Computed values

compound  space group  theory  result
Ba1 Mg1 N3 Ta1  Cmcm, #63  r2SCAN meta-GGA  absolute value of the nuclear quadrupole coupling constant of magnesium 2.83 MHz; position of the highest-frequency peak in the magnesium NQR spectrum 0.839 MHz; tantalum electric field gradient (V_zz) 19.4 ×10²¹ V/m²; asymmetry parameter η of the Ta EFG tensor 0.12; absolute value of the nuclear quadrupole coupling constant of tantalum 1486 MHz; position of the highest-frequency peak in the tantalum NQR spectrum 318 MHz
F5 H2 Hg1  P1, #1  r2SCAN+rVV10  E_f -1.42 eV atom⁻¹